Calculated properties

Pt5CuP [P4/mmm, No. 123] by SCAN => D(E) averaged from about 0.2 eV below to about 0.2 eV above E_F 0.748 states/eV per atom
Ce2CuO4 [I4/mmm] by GGA-PBEsol => net spin moment 0.19 μ_B/atom
IrTeF [P3m1, No. 156] by PET-MAD-S 1.6+D3(BJ) (machine-learned potential) => arithmetic mean of the Voigt and Reuss shear moduli 26.70 GPa, Hill-averaged Young's modulus 70.41 GPa, C11 158.6 GPa, C12 81.18 GPa, C13 44.77 GPa, C33 50.95 GPa
NbO2 [Fm-3m] by HSE06 (remark: doubtful: a missing or small moment may come from starting with too little spin, or none) => E_form -2.30 eV atom⁻¹; vs measured: NbO2 (I41/a): formation enthalpy = -796.2 kJ/mol (298 K)
Cr3Mn4 [I4/mmm, No. 139] by r²SCAN (remark: doubtful: a missing or small moment may come from starting with too little spin, or none) => E_form 0.42 eV atom⁻¹
Ba2NiOsO6 [Fm-3m] by GGA-PBEsol => E_form -1.86 eV atom⁻¹
Mg3P2O8 [Cmce, No. 64] by r²SCAN => length of lattice vector a 5.884 Å, b lattice parameter 10.90 Å, lattice parameter c 7.913 Å, density 3.438 g/cm3, average nearest-neighbor distance 1.650 Å, shortest P nearest-neighbour distance 1.534 Å; vs measured: Mg3P2O8 (monoclinic, P21/c): density = 2.74 g/cm³
TiO2 [P4_12_12, No. 92] by LDA (remark: doubtful) => m_h* (harmonic average over directions) 1.263 m₀; vs measured: TiO2 (anatase, I41/amd): hole mass = 0.8 m_e
BaSrZrTiO6 [F-43m, No. 216], uniaxial strain ∥ [001]: +1.5% by GGA-PBEsol => m_e* 0.59 m₀
CaNb2S6 [C2/m, No. 12] by r²SCAN => mean atomic volume 24.5 Å^3/atom
CH4N2Te [Pnma] by HSE06+D3 => calculated lowest direct band-gap energy E_dir 3.723 eV
TaWNb2Si4As4 [I4mm, No. 107] by GGA-PBEsol => D(E) averaged from about 0.4 eV below to about 0.4 eV above E_F 0.281 states/eV per atom, arithmetic mean of the Voigt and Reuss shear moduli 115.2 GPa, Hill-averaged Young's modulus 283.3 GPa, C11 363.9 GPa, C12 57.14 GPa, C13 95.28 GPa
Pt3AgAu [P1, No. 1] by LDA => calculated bandgap 0.00 eV
TiCoPtAl [F-43m, No. 216], uniaxial strain ∥ [001]: -2.4% by PBEsol+DMFT => maximum PM-phase persistent d-shell moment 1.076 Bohr magnetons, largest instantaneous d-electron local moment 1.597 Bohr magnetons
InGaWO6 [P-31c, No. 163] by HSE06 => calculated lowest direct band-gap energy E_dir 4.304 eV
MgBeMn2Te4 [R3m, No. 160] by GGA-PBEsol (remark: not the ground state) => mean atomic volume 28.9 Å^3/atom
PtPd2Tl [P4/mmm, No. 123], (001) biaxial strain, ε_∥ = +1.6%, ε_⊥ = 0 by PET-OMAD-S (machine-learned potential) => strain energy 8.974 meV atom⁻¹, mean in-plane stress (negative in compression) 5.253 GPa
chalcopyrite-type CuPN2, (100) in-plane biaxial strain of +0.8% by GGA-PBEsol => mean atomic volume 9.6 Å^3/atom
Mg6Rh8ZnCd [Cmmm] by GGA-PBEsol => mean atomic volume 14.6 Å^3/atom
Sc3AsSeS [Imm2], -1.5% biaxial strain in the (001) plane by SevenNet-0 (machine-learned potential) => mean atomic volume 19.5 Å^3/atom
NbMo2Te6 [C2/m, No. 12] by rVV10 => mean atomic volume 27.3 Å^3/atom
PuO2 [I4_1/amd, No. 141] by r²SCAN => net spin moment 1.33 μ_B/atom
Ba2TiNbO6 [P4/mmm] by GGA-PBEsol => mean atomic volume 13.1 Å^3/atom
MnIrPt6 [I4/mmm, No. 139], (001) in-plane biaxial strain of +1.2% by r2SCAN+rVV10 => D(E) averaged from about 0.4 eV below to about 0.4 eV above E_F 0.994 states/eV per atom, maximum spin magnetic moment on a single atom 4.279 Bohr magnetons